Calculated properties

Task: estimate the r²SCAN+rVV10 result for trigonal iron gallium sulfide (Fe$_2$Ga$_2$S$_5$) (No. 164).
Answer: enthalpy of formation -0.65 eV/atom

Q: What does r²SCAN+U give for monoclinic strontium nickel platinum oxide (Sr$_2$NiPtO$_6$) (No. 8) (remark: has imaginary modes; without LO-TO splitting)?
A: The top zone-centre optical mode is 680 cm^-1.